Simulation summary

We ran DFT (PBEsol) on ordered TiS$_{0.5}$Se$_{1.5}$ (P3m1, no. 156) (remark: doubtful) and found that its average DOS within approximately ±0.2 eV of the Fermi level is 0.313 states/eV per atom.
When Al1 P1 (Pa$\bar{3}$, no. 205) is calculated with DFT (PBE), the V/N is 19.1 Å^3/atom.